Compound & Symmetry & Method & Volume [Å³ per atom] \\
\hline
ZrZnAl & P6$_{3}$/mmc & DFT-r2SCAN & 17.4 \\